Computed values

fluorite calcium fluoride, copper substituting for calcium, 1 out of 16 by r2SCAN+D4 → total spin magnetic moment of the cell 1 Bohr magnetons, maximum local spin moment 0.785 Bohr magnetons
Zr4Zn2In5 (space group P2/m, no. 10), neutral zirconium-site vacancy (13-fold site), 33-atom host supercell, chemical potentials taken from the elemental phases by DFT (PBEsol) → formation energy 2.18 eV
Pt7Sb (space group Fm-3m, no. 225) by SCAN → D(E) averaged from about 0.4 eV below to about 0.4 eV above E_F 0.967 states/eV per atom
cadmium selenide (space group P42/mnm, no. 136), (001) face, 6.5 Å thick film by HSEsol → electron affinity 3.92 eV; vs experimental value: CdSe (wurtzite, P63mc): electron affinity 4.95 eV (300 K)
Ti2Pt3S5Se5 (space group Cm, no. 8), sheet, number of layers: 1 by HSE06+D3(BJ) (remark: doubtful: this k-mesh is coarse for a metal) → electron affinity 4.90 eV
Li2MgGeS4 (space group I-4, no. 82), neutral sulfur-site vacancy, periodic cell with 32 atoms by r2SCAN meta-GGA → calculated max. energy gap near E_F 2.580 eV, calculated gap between the highest occupied and lowest unoccupied levels 2.580 eV
SrCuSF (space group P4/nmm, no. 129), bismuth substituting for sulfur, 1 out of 8 by r2SCAN meta-GGA → a-axis length 3.983 Å, lattice constant c 8.787 Å, average bond length at the dopant site (4 nearest neighbors) 2.636 Å, ΔV_atom/V_atom 3.913 %
MnFeGe (space group Pmmn, no. 59), (010) face, 7.5 Å thick film by HSE12s → calculated band gap 0.00 eV
ordered AlP0.25As0.25Sb0.5 (space group Amm2, no. 38), cadmium substituting for aluminum (next to 2 As and 2 Sb), 1 out of 24 by HSE06 hybrid DFT → calculated max. energy gap near E_F 0.990 eV, calculated gap between the highest occupied and lowest unoccupied levels 0.000 eV
PdV2S2Se4 (space group C2/m, no. 12), sheet, number of layers: 1 by optPBE-vdW (remark: doubtful: it includes the strain energy of another functional's geometry) → formation enthalpy -0.54 eV per atom
Ga5N4As (space group R3m, no. 160), neutral oxygen interstitial, 30-atom host supercell, chemical potentials taken from the elemental phases by SOGGA (remark: doubtful: it includes the strain energy of another functional's geometry) → formation energy -1.86 eV
In6NPSb4 (space group Pmm2), neutral In vacancy (next to 1 N), 24-atom cell, from the pure elements by PET-OMAD-S (machine-learned potential) → formation energy 2.42 eV
Ta2WB2 (space group P4/mbm, no. 127), (100) face, 15.2 Å thick film by DFT (PBEsol) → surface energy 4.06 J/m2
BaSrUCoO6 (space group F-43m, no. 216) by HSE06 hybrid DFT → maximum local spin moment 2.642 Bohr magnetons
YNi6Ge6 (space group P6/mmm, no. 191), (10-11) face, 3.8 Å thick film by HSE06 hybrid DFT → calculated band gap 0.00 eV
lanthanum vanadate (space group I41/a, no. 88), (001) face, 8.9 Å thick film by HISS → electron affinity 3.19 eV